With r2SCAN meta-GGA, we obtain for the Ga$_\text{In}$–O$_\text{i}$ complex in c-In$_{2}$O$_{3}$ (in its lowest form at each charge) (remark: not checked against measurements) a lowest principal elastic dipole moment at charge 0 (positive sign: defect expands the lattice) of -3.7 eV, an intermediate eigenvalue of the elastic dipole tensor in charge state 0 (positive for lattice expansion) of -0.9 eV and a largest principal value of the elastic dipole tensor in charge state 0 (positive for lattice expansion) of 2.7 eV. Calculations on K$_\text{Ga}$ in β-Ga$_{2}$O$_{3}$ (C2/m) (charge -1, spin 1/2, on the Ga site with 6 O at a mean 2.00 Å, about C1 symmetry) with r2SCAN on HSE06 geometries (remark: this charge is never the stable one) yield a N↑ − N↓ summed over all Ga atoms of -0.02 electrons, a N↑ − N↓ summed over all K atoms of 0.03 electrons and a N↑ − N↓ summed over all O atoms of 0.99 electrons.